Simulation summary

PBEsol+D3(BJ) predicts that GaAl$_5$SbAs$_5$ (No. 25) (strained +1.5% in shear between [100] and [010]) has a calculated smallest direct gap of 0.888 eV.

optB86b-vdW gives CaCu$_2$O$_3$ (No. 59) (+0.5% equibiaxial strain in (001)) a density of states within about 0.4 eV of the Fermi level of 0.290 states/eV per atom.

hybrid DFT (HSE06) gives LaYSiN$_2$O$_2$ (No. 156) a density of 4.531 g/cm³, a mean distance to the nearest neighbour of 1.985 Å, a lattice constant a of 3.847 Å, a lattice constant c of 9.034 Å and a mean distance from the Si site to its 2 nearest neighbours of 1.587 Å.

DFT-PBEsol gives PtTiGeSi (No. 99) a bulk modulus of 158 GPa.

DFT-PBEsol predicts that chalcopyrite AgAlSe$_2$ has a calculated band gap of 1.06 eV. As measured, it has a band gap of 2.55 eV (chalcopyrite).

DFT-PBEsol predicts that Hf3ZrC2 (Pm) (-1% uniaxial strain along [010]) has a volume of 16.0 Å³ per atom.

DFT (LDA) gives InB$_3$N$_3$Sb (No. 156) a density of states within about 0.2 eV of the Fermi level of 0.092 states/eV per atom.

DFT (r2SCAN) gives TaP (No. 109) (-1.5% equibiaxial strain in (100)) (remark: doubtful: two programs disagree under PBEsol) an extinction coefficient at 589 nm of 2.261.

DFT (r2SCAN) predicts that WRu$_4$NiAl$_2$ (No. 166) has a lattice constant a of 4.251 Å, a lattice constant c of 20.62 Å, a density of 10.82 g/cm³, a mean distance to the nearest neighbour of 2.552 Å, a shortest distance from Ru to its first shell of neighbours of 2.527 Å and a longest distance from Ru to its first shell of neighbours of 2.992 Å.

WC predicts that LaAu$_2$Li$_2$ (No. 139) (-0.8% equibiaxial strain in (001)) has a density of states within about 0.2 eV of the Fermi level of 0.486 states/eV per atom.

DFT (r2SCAN) gives Cd$_2$Zn$_2$Se$_3$Te (No. 5) ((001) biaxial strain, ε$_∥$ = +1%, ε$_⊥$ = 0) a mean electron effective mass of 0.10 electron masses.

DFT (r2SCAN) predicts that Sr2HFBr2 (P-4m2) has a mean electron effective mass of 0.49 electron masses.